DFT results

compound; case; method; remark; result
TiO2(101) (anatase, clean surface); "surface Ti atom (bonded to 5 O, and to N of the adsorbate; 0.4 Å below the adsorbate-free surface's top heavy atom) beside the adsorbed product of the step SiH3* → SiH2* + H* (earlier: SiH3(NiPr2) dissociates at its bond to NiPr2), surface coverage 0.86 nm⁻²"; HSE06 ΔSCF on r2SCAN+rVV10 geometries; "its lab check passed, but had no case like this; its calibration, in a metal, may not carry over; the product may have lower forms; less sure for a transition metal in a compound"; binding energy E_b of the titanium 2p3/2 level with respect to the vacuum level of the surface without adsorbates (calibrated to one measured line) 462.80 eV
clean C54-TiSi2(001); "surface Ti atom (bonded to 8 Si, and to O of the adsorbate; 0.1 Å above the adsorbate-free surface's top heavy atom; one of 2 alike) beside intact adsorbed Ti(OiPr)4, surface coverage 0.64 nm⁻²"; r2SCAN ΔSCF on r2SCAN+rVV10 geometries; "its lab check passed, but had no case like this; the thin slab distorts; the surface is metastable, as it has a lower form; its calibration, in a metal, may not carry over"; BE(Ti 2p3/2) relative to the Fermi edge with single-line experimental calibration 454.25 eV
clean (100) surface of TiN; "surface Ti atom (bonded to 5 N, and to Si of the adsorbate; 0.1 Å below the adsorbate-free surface's top heavy atom) beside intact adsorbed SiI4, surface coverage 0.86 nm⁻²"; r2SCAN ΔSCF on r2SCAN+rVV10 geometries; "its lab check passed, but had no case like this; partly dissociated, with a bond stretched by over 18%; its calibration, in a metal, may not carry over; at best metastable, as a reacted form is lower"; BE(Ti 2p3/2) relative to the Fermi edge with single-line experimental calibration 454.65 eV